| Formula | Case | Functional | Remark | Formation energy of the Cl-substituted slab from the clean slab and HCl with loss of H<sub>2</sub>O, per O replaced by 2 Cl (negative if favourable) [eV] |
|---|---|---|---|---|
| a free-standing (100) film of 6 cation layers cut from antipolar orthorhombic (Pbca) Hf0.5Zr0.5O2 | indexed on a 10.0 × 5.2 × 5.1 Å cell, Hf and Zr in alternate planes, with 1 × (O replaced by 2 Cl) on each face per 27 Å² cell | LDA on r²SCAN+rVV10 geometries | not checked against measurements; the bare film is only metastable | -1.760 |